rock-salt PbSe, -1% (111) biaxial strain
functional: PBEsol
remark: without LO-TO splitting
top optical phonon: 57 cm-1
observed: unstrained PbSe (Fm-3m): zone-centre TO phonon 44 cm⁻¹ (300 K)